Computed values

Within r²SCAN, Ni6SiAs (No. 123) is found to have an imaginary part of the interband dielectric function at 3 eV of 9.7 and an imaginary part of the interband dielectric function at 5 eV of 9.6.

Within r²SCAN, Ra3Gd2MoO9 (P-3m1) is found to have a density of states effective mass for electrons of 2.3 m0, an electron effective density of states (Nc) at 300 K of 8.5e+19 cm^-3, an energy distance to the next-lowest conduction band with the same spin orientation of 0.12 eV, a ΔE from CBM to opposite-spin CBM of 0.05 eV, an effective mass of holes of 1.4 m0 and a density of states effective mass of holes of 1.4 m0.

Within r²SCAN+rVV10 shifted to the HSE06 gap, TiCu3NaTe4 (No. 215) is found to have a long-wavelength limit of the optical refractive index n∞ of 2.78, a high-frequency dielectric constant of 7.74, a refractive index n (λ = 589 nm) of 3.36, an energy at which direct absorption first reaches 1 per micrometre of 2.35 eV, a calculated excess of the optical onset over the energy gap of 0.41 eV and an energy at which direct absorption first reaches 10 per micrometre of 2.45 eV.

Within r²SCAN, Ta3AgBa4O12 (No. 229) is found to have an average partial charge on silver by Bader partitioning of 0.70 e, an average partial charge on barium by Bader partitioning of 1.61 e, an average partial charge on tantalum by Bader partitioning of 2.93 e and an average partial charge on oxygen by Bader partitioning of -1.33 e.

Within r²SCAN, Al2AsS4 (No. 126) is found to have an average partial charge on aluminum by Bader partitioning of 2.34 e, an average partial charge on arsenic by Bader partitioning of 0.69 e and an average partial charge on sulfur by Bader partitioning of -1.34 e.

Within r²SCAN, Ag5Y4Sr (No. 123) is found to have a shortest Y–Ag distance of 3.06 Å and a shortest Sr–Ag distance of 3.40 Å.

Ga5RuSc (No. 123) was studied in r²SCAN, where its modulus of rigidity equals 50.3 GPa, its Young's modulus of elasticity equals 130 GPa, its transverse contraction ratio equals 0.29, its crystallographic density Dx equals 6.96 g/cm3, its bulk modulus under hydrostatic loading equals 104 GPa and its elastic anisotropy (universal index) equals 0.72.

Zr3AuCN (P-3m1) was studied in r²SCAN, where its enthalpy of formation equals -1.15 eV/atom.

C10H10O6 (No. 2) was studied in r²SCAN+rVV10 shifted to the HSE06 gap, where its n(589 nm) at 21° from c equals 1.51, its RI at 589 nm (vibration direction 36° from a) equals 1.85 and its refractive index at 589 nm for light polarized at 33° to b equals 1.88.

PrAg2Ge2 (I4/mmm) was studied in r²SCAN, where its Pr-5d N(EF) per eV per Pr atom equals 0.41, its Ag-4d N(EF) per eV per Ag atom equals 0.046, its Ge-4s N(EF) per eV per Ge atom equals 0.020 and its Ge-4p N(EF) per eV per Ge atom equals 0.22.

Cr2NiS4 (No. 12) was studied in r²SCAN shifted to the HSE06 gap, where its refractive index along the b axis at 589 nm equals 3.47, its n(589 nm) at 56° from c equals 3.98 and its RI at 589 nm (vibration direction 29° from a) equals 4.18.

Zn4Au2Ba3 (No. 12) was studied in r²SCAN, where its imaginary part of the interband dielectric function at 3 eV equals 3.7 and its imaginary part of the interband dielectric function at 5 eV equals 4.7.

Within r²SCAN, Pd2CuTe2 (No. 72) is found to have a color coordinate L* of 74, a colour parameter a* of 7, a yellowness (b*) of 8 and a chroma (C*ab) of 11.

RhAlAc2O6 (No. 225) was studied in r²SCAN, where its E(VB) − E(VB−1) equals 0.00 eV.

Within r²SCAN+U, UKCl5 (No. 15) is found to have a calculated energy gap of 1.98 eV.

alpha-ThSi2-type lanthanum digermanide was studied in r²SCAN, where its density of states at the Fermi energy equals 0.39 per eV per atom.

Within r²SCAN, KCuMnS2 (Cmme) is found to have a net magnetization of 0.00 μ_B/atom.

ZnInGaSe2S2 (C2) was studied in r²SCAN shifted to the HSE06 gap, where its calculated excess of the optical onset over the energy gap equals 0.11 eV, its energy at which direct absorption first reaches 10 per micrometre equals 3.53 eV, its optical absorption coefficient for vertical transitions at a wavelength of 589 nm equals 0.00 per μm and its ideal PCE at 0.5 μm absorber thickness (direct transitions only) equals 10.3 %.

Within r²SCAN+rVV10, C8H12F6N4O6S2Zn (No. 2) is found to have a bulk-to-shear modulus ratio of 2.27, a longitudinal sound velocity of 3.01 km s⁻¹, a transverse speed of sound of 1.59 km s⁻¹, a Debye sound velocity vD of 1.77 km s⁻¹, a Debye temperature of 240 K and a glass limit of κ_lat of 0.71 W/(m·K).

IrBi2 (P21/c) was studied in r²SCAN+rVV10, where its elastic constant C11 equals 181 GPa, its elastic constant C12 equals 70.1 GPa, its elastic constant C13 equals 67.4 GPa, its elastic constant C22 equals 229 GPa, its elastic constant C23 equals 59.9 GPa and its elastic constant C33 equals 181 GPa.

C36H30Ge2O2 (No. 2) was studied in r²SCAN+rVV10, where its density of states effective mass for electrons equals 5.3 m0, its electron effective density of states (Nc) at 300 K equals 3.1e+20 cm^-3, its ΔE to next CB equals 0.03 eV, its density of states effective mass of holes equals 21 m0, its VB effective density of states at 300 K equals 2.3e+21 cm^-3 and its E(VB) − E(VB−1) equals 0.65 eV.

Within r²SCAN, Sc4SeS2 (R-3m) is found to have a real part of the dielectric function at 633 nm of -6.3 and an imaginary part of the dielectric constant at a wavelength of 633 nm of 9.1.

GaZn2Ta (No. 123) was studied in r²SCAN, where its enthalpy of formation equals -0.19 eV/atom.

Within r²SCAN, SnLa12Ge4S28 (No. 1) is found to have an E_above_hull of 0.0 meV per atom, a cohesive energy (E_coh) of 5.17 eV/atom, a crystallographic density Dx of 4.49 g/cm3 and a formation energy with SOC of -1.868 eV/atom.